Calculated properties

Within DFT-r2SCAN, intermetallic Sc6Ir5Sn (space group Immm) is found to have a Sc–Ir nearest-neighbor distance of 2.77 Å and a Sc–Sn nearest-neighbor distance of 2.89 Å.